DFT results

| Formula | System | Functional | Remark | Result |
|---|---|---|---|---|
| NMe3 adsorbed on amorphous Al2O3 with 7.2 OH per nm² | undissociated, 0.90 molecules/nm² | rev-vdW-DF2//r2SCAN+rVV10 | not checked against measurements; one small patch, and a learned potential made the glass; the surface is metastable, as it has a lower form | binding energy to the surface (negative if bound) -1.30 eV |
| gas-phase reaction Hf(OMe)4(PH3) → Hf(OMe)4 + PH3 | - | CCSD(T)//PBE0-D3(BJ) | not checked against measurements | bond dissociation energy at 298 K (as an enthalpy) 10.0 kJ/mol |
| H at the coincidence boundary between Rh (111) and TiN (001) | one solute per 1.00 nm² of interface, lattice-matched at 16:11 surface cells with a 4.3° twist, mismatch strain of 2.4% and -0.8% taken up by TiN | DFT (PBEsol) | the same calculation in r2SCAN missed its lab check; an idealized interface, with no sites tried inside the TiN | Rice-Wang strengthening energy per solute atom (positive = strengthening, negative = embrittling), solute remaining on the TiN surface 0.58 eV |
| amorphous SiO2 with 4.1 OH/nm² | bis(cyclopentadienyl)cobalt adsorbed on a full inhibitor layer of (dimethylamino)trimethylsilane (bound by SiMe3(NMe2) + H* → SiC3H9* + C2H7N; 2.8 per nm²), 1.45 nm² periodic slab model | r2SCAN+rVV10 | not checked against measurements; one patch of a glass that a learned potential made; the slab has a lower form | molecular ΔE_ads (negative for binding) -0.52 eV |